Simulation summary

r2SCAN gives FeCo$_{2}$ (I4/mmm, no. 139) a net spin moment of 2.19 μ_B/atom.